First-principles data

r2SCAN with spin–orbit coupling run on SrFe3Si2 (P63/mmc) finished: spin magnetisation = 0.71 T
r2SCAN with spin–orbit coupling run on RbCrF6 (R-3) finished: spin magnetisation = 0.10 T